DFT results

compound & symmetry & system & functional & lowest eigenvalue of the elastic dipole tensor in charge state +1, with the Fermi level at the VBM (positive for lattice expansion) [eV] & elastic dipole P_mid (intermediate eigenvalue, positive for outward expansion of the crystal), charge +1, EF = VBM [eV] & maximum principal elastic dipole, charge +1, EF − E_VBM = 0 (positive for expansion) [eV] \\
\hline
zinc-blende GaAs & F-43m & interstitial Ta, in its lowest form at each charge & DD-r2SCAN & 5.0 & 7.7 & 7.7 \\